DFT results

With DD-PBE0 on HSE06 geometries, we obtain for F on O's site next to F on O's site in rutile TiO2 [P42/mnm] (charge 0, spin 1, about C2 symmetry, nucleus: Ti with 6 O at 1.91 to 2.00 Å, 3.56 Å from the atom with the most spin, mean of 2 alike) (remark: not checked against measurements) a ⁴⁷Ti quadrupolar coupling constant of -14.1 MHz.